Calculated properties

Y3PSe2 [C2/m] | AM05 | calculated band gap 0.00 eV
Ca2Co3Au [R-3m] | PBEsol+SOC | calculated band gap 0.00 eV
V2YLaO8 [I-4m2], at 9 GPa | PBEsol | calculated band gap 2.95 eV
ordered In0.6Ga0.2Al0.2As [Cm], at the lattice parameters of In3GaAlP5 | LDA | calculated band gap 0.71 eV